Simulation summary

[PBEsol] hexagonal ScTiSnN (space group P-6m2, no. 187): mean atomic volume = 15.2 Å3/atom
[MACE-MPA-0 (machine-learned potential)] orthorhombic W3S8O (space group Cmmm, no. 65), at 6 GPa: lowest optical phonon frequency at Γ (imaginary shown as negative) = -415.9 1/cm
[HSE06] cubic NaSrAlH6 (space group F-43m, no. 216): calculated minimum vertical band gap = 3.620 eV, hole conductivity effective mass (directional harmonic mean) = 0.592 m₀, arithmetic mean of the Voigt and Reuss shear moduli = 25.37 GPa, VRH-averaged elastic modulus E = 61.48 GPa, elastic stiffness coefficient c11 = 69.33 GPa, elastic stiffness coefficient c12 = 18.66 GPa
[HSE06] orthorhombic Mo (space group Ibam, no. 72): DOS within ~0.2 eV of EF = 0.857 states/eV per atom